Computed values

* Bi2CuCoO6 (space group Cm): r2SCAN+U+rVV10 magnetic moment per atom 0.20 μB per atom